DFT results

| Formula | Space group | Case | Theory | Remark | Result |
|---|---|---|---|---|---|
| monoclinic Au3Ag4In5 | Cm, monoclinic | - | PBEsol+D3(BJ) | - | density of states N(E) averaged over approximately EF ± 0.4 eV 0.291 states/eV per atom |
| tetragonal Sr3TiRuO7 | I4mm, tetragonal | - | DFT-PBE | doubtful | density of states N(E) averaged over approximately EF ± 0.4 eV 0.282 states/eV per atom; maximum local spin moment 0.471 μB |
| LaPb2NbO6 | P4/mmm | - | SevenNet-l3i5 (machine-learned potential) | without LO-TO splitting | highest optical phonon frequency at Γ 712 1/cm |
| orthorhombic ordered Hf0.25Ti0.75Si2 | Amm2, orthorhombic | - | DFT-PBE | - | density of states N(E) averaged over approximately EF ± 0.4 eV 0.278 states/eV per atom |
| tetragonal ordered Hf0.5Zr0.5N | P4/mmm, tetragonal | - | DFT-PBEsol | without LO-TO splitting | highest optical phonon frequency at Γ 521 1/cm |
| orthorhombic ordered Al0.5Ga0.5P0.5As0.5 | Pmc21, orthorhombic | at 2 GPa | GFN1-xTB (tight binding) | - | volume 21.6 Å³ per atom |
| rhombohedral ordered In0.5Ga0.5P0.5Sb0.5 | R3m, rhombohedral | - | hybrid DFT (HSE06) | - | calculated band gap Eg 0.46 eV |
| strontiofluorite (SrF2) | - | - | GW (G₀W₀@PBEsol) | - | calculated band gap Eg 9.99 eV |
| tetragonal Ag2InSn | P4/mmm, tetragonal | +3% biaxial strain in the (001) plane | LAK | - | density of states N(E) averaged over approximately EF ± 0.2 eV 0.342 states/eV per atom |
| orthorhombic SnGe2N4 | Imma, orthorhombic | -1% biaxial strain in the (001) plane | r2SCAN+rVV10 | - | calculated band gap Eg 1.40 eV |
| monoclinic ScInMg2Al2O8 | Pm, monoclinic | at 3 GPa | rev-vdW-DF2 | - | calculated band gap Eg 3.13 eV |
| tetragonal CaLaAlO4 | I4mm, tetragonal | - | SevenNet-0 (machine-learned potential) | - | Hill shear modulus 76.17 GPa; E_Hill 194.7 GPa; elastic constant C11 236.8 GPa; elastic constant C12 83.74 GPa; elastic constant C13 113.8 GPa; elastic constant C33 218.8 GPa |
| cubic ordered Ba0.5Sr0.5TiO3 | Fm-3m, cubic | at 2.5 GPa | DFT-PBE | - | a 7.931 angstrom; density ρ 5.547 g/cm^3; avg. NN distance rNN 2.147 angstrom; minimum first-shell coordination distance d_min of Ba 2.804 angstrom; longest Ba–neighbour distance in the first coordination sphere 2.804 angstrom; volumetric change -1.424 % |
| tetragonal Sc2Al2As3N | I4/mmm, tetragonal | - | PBEsol+SOC | - | density of states N(E) averaged over approximately EF ± 0.2 eV 0.167 states/eV per atom |
| monoclinic ordered Ga0.875Al0.125P0.375As0.625 | Cm, monoclinic | +3% uniaxial strain along [001], other dimensions held | HSE06@PBE | - | calculated band gap Eg 1.21 eV |
| MgZn3O4 | P3m1 | -3.6% biaxial strain in the (11-20) plane | DFT-PBEsol | - | directionally averaged hole effective mass (harmonic mean) 0.764 m0; total energy per atom referenced to zero strain 15.70 meV atom⁻¹; mean in-plane stress σ∥ (positive = tensile) -5.277 GPa |